DFT results

When rhombohedral ordered Be2Ge0.5Sn0.5 (R-3m, #166) is calculated with GGA-PBEsol, the B_0 is 86 GPa.
When NaCaAlH6 (F-43m) is calculated with r²SCAN, the volumetric mass density is 1.754 g/cm3, the average distance from each atom to its closest neighbor is 1.901 Å, the lattice parameter a is 7.139 Å and the mean distance d_avg of the 12 nearest atoms from the Ca site is 2.525 Å.